DFT results

Crystal, Case, Theory, Remark, "E_a(from adsorbed state, 400 °C) in the Arrhenius rate law [eV]", log10 of the pre-exponential factor for the reaction from the adsorbed state in s⁻¹ at 400 °C, "log10 of the surface reaction rate constant relative to the adsorbed state, k in s⁻¹, T = 400 °C", log10 of the backward rate constant (s⁻¹) at 400 °C, log10 of the reaction probability at 400 °C
amorphous SiO2 with 4.1 OH per nm², "reaction O-H* + MoOCl4 → O-MoOCl3* + HCl at a full inhibitor layer of acetic acid (bound by AcOH + OH* → C2H3O2* + H2O; 3.4 per nm²), less one molecule per cell,, 1.45 nm² cell, gas at 10 Pa", transition-state theory on r²SCAN+rVV10, not checked against measurements; one patch of a glass that a learned potential made; the slab has a lower form; with estimated vibrations, 1.18, 13.2, 4.4, 7.2, -5.8